With DFT (r2SCAN), we obtain for the Ca-Hf-Ni compound CaHf2Ni9 [R-3m, #166] a states at Fermi level with spin-orbit coupling of 0.81 per eV per atom and a cohesive energy with spin-orbit coupling of 4.91 eV/atom.
Calculations on Sr3Pt7Al2 [R-3m] with DFT (r2SCAN) yield a states at Fermi level with spin-orbit coupling of 0.40 per eV per atom.
With DFT (r2SCAN), we obtain for the Co-Pt compound Co4Pt5 [I4/mmm, #139] a states at Fermi level with spin-orbit coupling of 0.76 per eV per atom and a cohesive energy with spin-orbit coupling of 5.00 eV/atom.
With DFT (r2SCAN), we obtain for the La-Ag-Au compound La3Ag2Au4 [C2/m, #12] a states at Fermi level with spin-orbit coupling of 0.74 per eV per atom.